{"formula": "FeCoSn4", "sg": "I422", "xc": "HSE06 hybrid DFT", "remark": "doubtful", "enthalpy of formation [eV per atom]": 0.0}
{"formula": "PbSr3S4", "sg": "#123", "xc": "DFT-LDA", "enthalpy of formation [eV per atom]": -1.9}
{"formula": "RbAg2AuS2", "sg": "#12", "xc": "r2SCAN meta-GGA", "enthalpy of formation [eV per atom]": -0.5}
{"formula": "Sr2Ca2Zn2P2BiSb", "sg": "#8", "xc": "PET-OMAD-S (machine-learned potential)", "enthalpy of formation [eV per atom]": -0.9}
{"formula": "Z-phase TaCrN", "sg": "P4/nmm", "xc": "SCAN", "enthalpy of formation [eV per atom]": -0.9}
{"formula": "NaAgO2", "sg": "#12", "xc": "r2SCAN meta-GGA", "enthalpy of formation [eV per atom]": -0.8}
{"formula": "Ta3Ru", "sg": "Immm", "xc": "SCAN+rVV10", "enthalpy of formation [eV per atom]": -0.3}
{"formula": "Y2Cu2Zn", "sg": "#71", "xc": "DFT-LDA", "remark": "doubtful: it includes the strain energy of another functional's geometry", "enthalpy of formation [eV per atom]": -0.3}